Calculated properties

With one-shot HSE06 on r²SCAN+rVV10 orbitals and geometries, we obtain for a substrate-free Hf0.5Zr0.5O2 film with a thickness of 6 cation layers, cut parallel to the (010) plane of the polar Pca21 crystal (polar axis along c, alternating Hf and Zr planes, 3 H2O adsorbed per 27 Å² surface cell on each side) (remark: not checked against measurements) an energy relative to the bulk monoclinic (P21/c) phase and free H2O at 0 K of -24.8 meV per cation.